First-principles data

compound; case; theory; remark; result
Al0.25Ga0.75N(0001)–Al2O3 interface structure; "O atom (bonded to 2 Al at 1.84 to 1.87 Å and 1 Ga at 1.85 Å; 3.0 Å from the defect's centre; 0.8 Å into the amorphous Al2O3 from the interface at the Ga face (0001) of Al0.25Ga0.75N) at a Ga dangling bond (backed by three N) with added OH (charge 0; 0.3 Å into the amorphous Al2O3 from the interface at the Ga face (0001) of Al0.25Ga0.75N) in a stack"; r2SCAN ΔSCF on HSE06 geometries; "atoms' shifts narrowly missed their lab check; one small model of the interface; the glass has partly ordered"; ΔBE (O 1s, same atom, with defect minus without) -0.34 eV
uncovered (111) face of In2O3 in its bixbyite form; O atom (bonded to C, and to 2 In of the surface) of intact adsorbed HCOOH, θ = 0.56 nm⁻²; HSE06 ΔSCF on r2SCAN+rVV10 geometries; "not checked against measurements; at best metastable, as a reacted form is lower; a bond of the surface opens"; O 1s core-level shift (CLS) from the line of O bound to C in gas-phase HCOOH -3.12 eV
a-InGaO (In:Ga = 2:1); O atom (neighbours Ga at 1.88 Å (which has 4 O), In at 2.27 Å (5 O), In at 2.28 Å (6 O), In at 2.30 Å (6 O)), quenched structure 5, no defects; r2SCAN ΔSCF; "not checked against measurements; a learned potential made the glass"; core-electron binding energy shift ΔCEBE of O 1s from the O mean in the defect-free film 0.48 eV
hydroxylated monoclinic ZrO2(-111), with 4.5 bridging OH per nm²; "O atom (bonded to H and C, and to Zr of the surface; donating an H bond to O) of intact adsorbed CF3COOH, coverage 0.75 per nm²"; r2SCAN ΔSCF on r2SCAN+rVV10 geometries; "not checked against measurements; at best metastable, as a reacted form is lower; a bond of the surface opens"; "O 1s CLS vs. gaseous CF3COOH (O site bonded to H and C) -4.06 eV; ΔBE_i(O 1s) vs. gas-phase CF3COOH, O bonded to H and C -1.97 eV; final-state contribution to the O 1s core-level shift vs. gas-phase CF3COOH O bonded to H and C -2.09 eV"
amorphous In-Ga oxide (In:Ga = 1:2); "O atom (of a hydroxyl; neighbours Ga at 1.92 Å (which has 5 O), In at 2.10 Å (5 O); H at 0.971 Å; 0.97 Å from the defect) at interstitial H (charge +1; as a hydroxyl; nearest metals Ga at 2.4 Å, In at 2.6 Å, Ga at 3.1 Å, Ga at 3.2 Å and In at 3.2 Å)"; r2SCAN ΔSCF; "a learned potential made the glass; includes a lasting rearrangement of the glass; without the cell's charged background, about 0.2 eV higher per unit of positive charge"; core-electron binding energy shift ΔCEBE of O 1s from the O mean in the defect-free film 1.56 eV
amorphous HfO2 film on a monolayer of MoS2; "O atom (bonded to 2 Hf at 1.96 to 1.98 Å with an angle of 136°; 3.1 Å from the defect's centre; 2.1 Å into the amorphous HfO2 from the interface) at an O dangling bond (backed by three Hf) (charge -1; 2.0 Å into the amorphous HfO2 from the interface) in a stack"; r2SCAN ΔSCF on HSE06+D3(BJ) geometries; "atoms' shifts narrowly missed their lab check; one small model of the interface"; ΔBE (O 1s, same atom, with defect minus without) -0.21 eV
amorphous HfO2 on monolayer WSe2; "O atom (bonded to 3 Hf at 2.14 to 2.23 Å; 5.1 Å from the defect's centre; 2.8 Å into the amorphous HfO2 from the interface) at interstitial H (charge -1; 1.2 Å into the amorphous HfO2 from the interface) in a stack"; HSE06 ΔSCF on HSE06+D3(BJ) geometries; "atoms' shifts narrowly missed their lab check; one small model of the interface"; ΔEB(O 1s) referenced to the average line position inside the a-HfO2 layer without the defect -0.44 eV
SiO2 on Si0.5Ge0.5(001) biaxially strained to the Si lattice constant; "O atom (bonded to 2 Si at 1.62 Å with an angle of 128°; 2.5 Å from the defect's centre; 3.6 Å into the amorphous SiO2 from the interface) at interstitial H (charge 0; spin moment 1 μB; 1.8 Å into the amorphous SiO2 from the interface) in a stack"; PBEsol ΔSCF on HSE06 geometries; "atoms' shifts narrowly missed their lab check; one small model of the interface; the alloy is an ordered stand-in; the mean of any spin-split line"; ΔBE (O 1s, same atom, with defect minus without) 0.03 eV
a-In–Ga–Zn–O with cation ratio In:Ga:Zn = 3:2:1; "O atom (neighbours Ga at 2.02 Å (which has 4 O), In at 2.17 Å (6 O), In at 2.23 Å (6 O), In at 2.23 Å (5 O); 2.44 Å from the defect) at an O vacancy holding one H (charge +1; as H on metal; the missing O was bonded to 2 In and 1 Ga; nearest metals Ga at 1.8 Å, In at 2.2 Å, In at 2.3 Å, In at 3.6 Å and Ga at 3.7 Å)"; r2SCAN ΔSCF; "not checked against measurements; a learned potential made the glass; without the cell's charged background, about 0.2 eV higher per unit of positive charge"; core-electron binding energy shift ΔCEBE of O 1s from the O mean in the defect-free film -0.39 eV
a-In–Ga–Zn–O with cation ratio In:Ga:Zn = 2:1:3; "O atom (neighbours Zn at 1.85 Å (which has 3 O), Zn at 1.93 Å (4 O), In at 2.07 Å (5 O); 3.37 Å from the defect) at an O vacancy (charge +2; the missing O was bonded to 1 Ga and 3 Zn; nearest metals Zn at 2.3 Å, Zn at 2.4 Å, Zn at 2.6 Å, Ga at 3.0 Å and Zn at 3.4 Å)"; r2SCAN ΔSCF; "not checked against measurements; a learned potential made the glass; without the cell's charged background, about 0.2 eV higher per unit of positive charge"; core-electron binding energy shift ΔCEBE of O 1s from the O mean in the defect-free film 0.36 eV
2H-aluminium nitride; O_N-Sc_Al complex, charge -1, atom: O with 3 Al at 1.77 to 1.95 Å and 1 Sc at 2.08 Å, part of the defect; PBEsol ΔSCF on r2SCAN geometries; such values missed their lab check; O 1s XPS chemical shift vs. O on the N site (q = +1) -2.83 eV
NH2- and H-passivated Si(100)-2×1 (one of each per dimer, NH2 lining one side of the row and H the other); "O atom (in CH2O2; bonded to H and C) of reacted HCOOH (inserted into a surface Si-Si bond), θ = 0.85 nm⁻²"; HSE06 ΔSCF on r2SCAN+rVV10 geometries; "not checked against measurements; other products may be lower"; O 1s CLS vs. gaseous HCOOH (O site bonded to H and C) -3.94 eV
SiO2 on relaxed Si0.25Ge0.75(001); "O atom (bonded to 2 Si at 1.64 to 1.65 Å with an angle of 157°; 3.5 Å from the defect's centre; 1.8 Å into the amorphous SiO2 from the interface) at a Ge dangling bond (backed by two Ge and one Si) (charge 0; spin moment 1 μB; 0.5 Å into the Si0.25Ge0.75 from the interface) in a stack"; HSE06 ΔSCF; "atoms' shifts narrowly missed their lab check; one small model of the interface; the alloy is an ordered stand-in; the mean of any spin-split line"; ΔBE (O 1s, same atom, with defect minus without) -0.04 eV
a-InGaO (In:Ga = 1:5); "O atom (neighbours Ga at 1.88 Å (which has 3 O), Ga at 1.91 Å (5 O), In at 2.03 Å (6 O); 3.67 Å from the defect) at an O vacancy holding one H (charge -1; as H on metal; the missing O was bonded to 3 Ga; nearest metals Ga at 1.4 Å, Ga at 1.9 Å, Ga at 2.0 Å, Ga at 3.2 Å and Ga at 3.5 Å)"; r2SCAN ΔSCF; "not checked against measurements; a learned potential made the glass; metals trap two of the electrons, and in HSE06 such forms are almost never as stable as charge +1; without the cell's charged background, about 0.2 eV higher per unit of positive charge"; core-electron binding energy shift ΔCEBE of O 1s from the O mean in the defect-free film -0.50 eV
a-In–Ga–Zn–O with cation ratio In:Ga:Zn = 5:1:6; "O atom (neighbours Zn at 1.97 Å (which has 4 O), In at 2.20 Å (3 O), In at 2.23 Å (6 O), In at 2.41 Å (6 O); 2.62 Å from the defect) at an O vacancy (charge 0; the missing O was bonded to 1 In and 2 Zn; nearest metals In at 1.3 Å, Zn at 1.7 Å, Zn at 2.7 Å, Zn at 2.8 Å and Zn at 3.2 Å)"; r2SCAN ΔSCF; "not checked against measurements; a learned potential made the glass; includes a lasting rearrangement of the glass"; core-electron binding energy shift ΔCEBE of O 1s from the O mean in the defect-free film 0.12 eV
bilayer of a-HfO2 on top of a-Al2O3; "O atom (bonded to 1 H at 1.01 Å, 1 Al at 1.88 Å and 2 Hf at 2.33 to 2.47 Å; bonded to the added H; 1.1 Å into the amorphous HfO2 from the interface) at interstitial H (charge +1; 0.7 Å into the amorphous HfO2 from the interface) in a stack"; PBEsol ΔSCF on HSE06 geometries; "atoms' shifts narrowly missed their lab check; one small model of the interface; includes a wider rearrangement of the stack"; "ΔBE (O 1s, same atom, with defect minus without) 1.40 eV; initial-state part of the defect-induced O 1s BE shift (same atom, with vs. without the defect) 0.88 eV; ΔEB^final(O 1s), screening term only, vs. the same atom without the defect 0.52 eV"